* magnesite (MgCO3) (space group R-3c): r2SCAN+U volumetric mass density 3.02 g/cm³, energy relative to competing phases -150 meV atom⁻¹ [experimental value: density 2.96 g/cm³ (magnesite, specific gravity)]
* Al72SbO72N23 (space group P3m1): r2SCAN volumetric mass density 3.80 g/cm³, energy relative to competing phases 111 meV atom⁻¹, cohesive energy 6.13 eV per atom
* RbSeS4 (space group P-1): r2SCAN+rVV10 volumetric mass density 2.90 g/cm³, energy relative to competing phases 53 meV atom⁻¹, cohesive energy 3.00 eV per atom
* Ruddlesden–Popper Ba3Sn2O7: r2SCAN volumetric mass density 6.81 g/cm³, energy relative to competing phases -1 meV atom⁻¹, cohesive energy 5.23 eV per atom
* nickel chromate (space group Cmcm): r2SCAN volumetric mass density 4.27 g/cm³, energy relative to competing phases -91 meV atom⁻¹, cohesive energy 4.90 eV per atom
* Co2SbO6 (space group P-31m): r2SCAN+rVV10 volumetric mass density 6.64 g/cm³, energy relative to competing phases 23 meV atom⁻¹, cohesive energy 4.68 eV per atom, electronic DOS g(EF) 0.57 per eV per atom
* Zr2Cu (space group I4/mcm): r2SCAN volumetric mass density 7.17 g/cm³, cohesive energy 5.20 eV per atom, electronic DOS g(EF) 1.302 per eV per atom
* Ti2PdCu2 (space group P4/nmm): r2SCAN volumetric mass density 7.71 g/cm³, energy relative to competing phases 13 meV atom⁻¹, cohesive energy 4.56 eV per atom, electronic DOS g(EF) 0.41 per eV per atom
* YFeSi (space group P4/nmm): r2SCAN volumetric mass density 5.20 g/cm³, energy relative to competing phases 53 meV atom⁻¹, electronic DOS g(EF) 0.34 per eV per atom
* K3Ag4Te4 (space group Pbam): r2SCAN+rVV10 volumetric mass density 5.20 g/cm³, energy relative to competing phases 10 meV atom⁻¹, cohesive energy 2.93 eV per atom, electronic DOS g(EF) 0.19 per eV per atom
* Tl3SbO7 (space group Cmcm): r2SCAN volumetric mass density 9.63 g/cm³, energy relative to competing phases 5 meV atom⁻¹, cohesive energy 3.64 eV per atom
* filled beta-Mn-type Mo3Pt2N: r2SCAN volumetric mass density 14.29 g/cm³, energy relative to competing phases 3 meV atom⁻¹, cohesive energy 5.92 eV per atom, electronic DOS g(EF) 0.22 per eV per atom
* La2Pt4B (space group C2/m): r2SCAN volumetric mass density 13.39 g/cm³, energy relative to competing phases 136 meV atom⁻¹, cohesive energy 6.19 eV per atom, electronic DOS g(EF) 0.54 per eV per atom
* half-Heusler TiFeSb: r2SCAN volumetric mass density 6.93 g/cm³, energy relative to competing phases 21 meV atom⁻¹, cohesive energy 4.31 eV per atom, electronic DOS g(EF) 0.40 per eV per atom
* NaLiBeF4 (space group Pnma): r2SCAN volumetric mass density 2.54 g/cm³, energy relative to competing phases -1 meV atom⁻¹, cohesive energy 4.72 eV per atom
* sudburyite (palladium antimonide) (space group P6_3/mmc): r2SCAN volumetric mass density 9.17 g/cm³, energy relative to competing phases -33 meV atom⁻¹, cohesive energy 3.74 eV per atom, electronic DOS g(EF) 0.41 per eV per atom [experimental value: density 9.41 g/cm³ (sudburyite, calculated from X-ray cell)]
* Sr3SiO (space group Pnma): r2SCAN+rVV10 volumetric mass density 4.02 g/cm³, energy relative to competing phases -24 meV atom⁻¹, cohesive energy 4.23 eV per atom
* Cu3N (space group Pm-3m): r2SCAN volumetric mass density 6.25 g/cm³, cohesive energy 3.88 eV per atom [experimental value: density 5.84 g/cm³ (D0_9)]
* VBO4 (space group I-4): r2SCAN volumetric mass density 2.48 g/cm³, energy relative to competing phases 15 meV atom⁻¹, cohesive energy 6.19 eV per atom
* CaBi2Se4 (space group R-3m): r2SCAN+rVV10 volumetric mass density 6.49 g/cm³, energy relative to competing phases 19 meV atom⁻¹, cohesive energy 3.55 eV per atom
* SrGe3 (space group I4/mmm): r2SCAN volumetric mass density 5.57 g/cm³, energy relative to competing phases 144 meV atom⁻¹, cohesive energy 3.64 eV per atom, electronic DOS g(EF) 0.38 per eV per atom
* Cu16FeIn7O32 (space group C2): r2SCAN+U volumetric mass density 6.92 g/cm³, energy relative to competing phases 44 meV atom⁻¹
* Li5FePd6 (space group Immm): r2SCAN volumetric mass density 7.69 g/cm³, energy relative to competing phases 5 meV atom⁻¹, cohesive energy 3.47 eV per atom, electronic DOS g(EF) 0.31 per eV per atom
* Cu6MnWSe8 (space group F-43m): r2SCAN+rVV10 volumetric mass density 6.13 g/cm³, energy relative to competing phases 13 meV atom⁻¹, cohesive energy 4.00 eV per atom, electronic DOS g(EF) 0.12 per eV per atom